Within DFT-HSE06, interstitial H near the interface of amorphous HfO2 on amorphous InGa3Zn2O8 (3.3 Å into the amorphous InGa3Zn2O8 from interface 2, bonded to 1 O at charge +1, bonded to 1 O at charge -1) (remark: one site in one model; one charge is only metastable; the glass itself may hold the carrier; includes a wider rearrangement of the stack; the H stays a proton, with its electrons on the stack's own atoms; not converged with the cell's size; a charge may be bound only by the small cell; this method missed its lab check; includes rebonding) is found to have a vertical level above valence band of amorphous InGa3Zn2O8 (charge -1 to 0) of 1.74 eV, a relaxation energy after the vertical transition (charge -1 to 0) of 1.31 eV and a mass-weighted displacement ΔQ between the charge states (0/-1) of 6.4 amu^½ Å.